Simulation summary

HSE06 hybrid DFT gives a Si vacancy near the interface of a HfO2/SiO2 bilayer on Si0.75Ge0.25(001) strained to match Si (1.6 Å deep in Si0.75Ge0.25 at the lower interface 4, Si0.75Ge0.25(001)/SiO2, 4 Si neighbours) (remark: one site in one model; one charge is only metastable; includes a wider rearrangement of the stack; this method missed its lab check) an ε_vert(-1→-2) − E_VBM(Si0.75Ge0.25) of 1.06 eV, a Franck-Condon shift in the final state of the -1 → -2 charge transition of 0.14 eV, an ε_vert(-2→-1) − E_VBM(Si0.75Ge0.25) of 0.72 eV, a Franck-Condon shift in the final state of the -2 → -1 charge transition of 0.21 eV and a ΔQ (-1/-2) of 3.1 amu^½ Å.